A surface O atom (bonded to 2 Zr, and to Hf of the adsorbate; 0.3 Å below the adsorbate-free surface's top heavy atom) beside the adsorbed product of the step O-H* + O-Hf(C5H5)(NMe2)2* → (O)2Hf(C5H5)(NMe2)* + HNMe2 (earlier: HfCp(NMe2)3 binds at O-H and loses NMe2 as HNMe2) on hydroxylated monoclinic ZrO2(-111), with 4.5 bridging OH per nm² (coverage 0.75 per nm²) was studied in r2SCAN+rVV10 (remark: the product may have lower forms), where its minimum bond distance r_min(O–Zr) equals 2.11 angstrom, its d_max(O–Zr) equals 2.30 angstrom and its bond length between surface O and adsorbate Hf equals 1.96 angstrom.